Q: What does r²SCAN+rVV10 give for Fm-3m Yb(110) on F-43m SiGe(110) (remark: this method failed a lab check: work of separation)?
A: The work of separation is 3.01 J m-2.

Q: What does r²SCAN+rVV10 give for a lanthanum chromite (100) (Pnma)/silver sulfate (011) (Fddd) stack?
A: The work of separation is 1.36 J m-2, the shortest nearest-neighbour distance across the interface is 2.17 Å and the potential step due to the interface dipole is 0.27 eV.

Task: estimate the r²SCAN+rVV10 result for a magnesium niobate (100) (Pbcn)/hafnium oxide (210) (Pca21) stack.
Answer: work of separation 2.21 J m-2, shortest nearest-neighbour distance across the interface 1.95 Å and potential step due to the interface dipole -1.55 eV

Q: What does r²SCAN+rVV10 give for I4/mmm TiGa3(112) on I-42m NiSi3P4(100) (remark: this method failed a lab check: work of separation)?
A: The work of separation is 1.80 J m-2.

Task: estimate the r²SCAN+rVV10 result for a ruthenium diboride (100) (Pmmn)/cesium bromide (110) (Pm-3m) stack (remark: this method failed a lab check: work of separation).
Answer: work of separation 0.45 J m-2

Task: estimate the r²SCAN+rVV10 result for Os(0001) on Mo-ended Mo2B(001) (CuAl2 structure).
Answer: work of separation 5.84 J m-2, Wad (capped at 2γ_metal) 5.84 J m-2, contact angle (CA) 53 degrees and interfacial distance 2.26 Å

Task: estimate the r²SCAN+rVV10 result for P21/c XeF4(10-2) on I4/m Ba2CaWO6(112).
Answer: work of separation 2.14 J m-2, shortest nearest-neighbour distance across the interface 1.91 Å and potential step due to the interface dipole 2.39 eV

Task: estimate the r²SCAN+rVV10 result for a titanium dioxide (101) (P42/mnm)/lead bromide (001) (Pnma) stack.
Answer: work of separation 0.48 J m-2, shortest nearest-neighbour distance across the interface 2.67 Å and potential step due to the interface dipole 0.20 eV